Calculated properties

In7SrK2 (Cmcm), r2SCAN-relaxed structure, a < b < c; r2SCAN + spin-orbit coupling; average carrier speed at the Fermi level 5.51 ×10⁵ m/s
180° DW on (11-20) in wurtzite-type Zn0.833Mg0.167O, armchair IDB, one randomly generated alloy supercell, N = 240 sites; PBEsol on r2SCAN+rVV10 geometries (remark: not checked against measurements); domain-wall energy 183 mJ/m²; mean Eb for domain wall motion by one step, wall kept flat 123 mJ/m²
reaction MoO2Cl2(g) + 5 SiH3Cl(g) → MoSi2(s) + SiCl2(g) + 2 SiO(g) + 5 H2(g) + 5 HCl(g); optB88-vdW//rev-vdW-DF2 (remark: this method missed its lab check, putting depositions too far uphill); reaction energy (electronic) 5.60 eV; reaction free energy at 200 °C with each gas at 1 bar 1.29 eV; reaction free energy at 300 °C with each gas at 1 bar 0.46 eV; reaction free energy at 400 °C with each gas at 1 bar -0.37 eV
pristine NiAl (110) facet, Cl atom (in Cl4W; bonded to W, and to Al of the surface; one of 4 alike) of reacted WCl6 (split into Cl4W (on Al and Ni) and 2 × Cl (on Al and Ni)), surface concentration Γ = 1.08 nm⁻²; RPBE ΔSCF on r2SCAN+rVV10 geometries (remark: its lab check passed, but had no case like this; other products may be lower); chlorine 2p3/2 electron binding energy below the Fermi level after calibration against a single experimental peak 198.87 eV